First-principles data

Crystal; Space group; System; Method; Theoretical energy gap [eV]; expt.
Mn2FeIr2CoAlGa; Pmm2; 1 + 1 superlattice; HSE06; 0.00; -
MgZnSbN3; Cm; 2 + 2 superlattice; HSE06; 2.08; -
LaYAu2O4; P-3m1; 1 + 1 superlattice; mBJ; 3.42; -
BaCa2Zn2Cd2; R-3m; -; HSEsol; 0.00; -
Ni2Al; I4/mcm; -; HSE12s; 0.00; -
Ta2Zn3Pt3; Pmm2; 1 + 1 superlattice; HSE06; 0.00; -
VSeS; P-3m1; 4 + 4 superlattice; vdW-DF-cx; 0.00; -
LiYbAg2SbP; P3m1; 1 + 1 superlattice; HSE06; 0.00; -
Ni3GeTe2; -; ultrathin sheet, two layers, parallel, Te over Ge; OFR2; 0.00; -
TaSeS; P3m1; 3 + 3 superlattice; rev-vdW-DF2; 0.00; TaSeS (phase not stated): band gap = 0 eV (a metal, no gap)
TaMoCoRh; Pmmm; -; HSE12; 0.00; -
ZrTiSSe3; Cm; -; BEEF-vdW; 0.00; -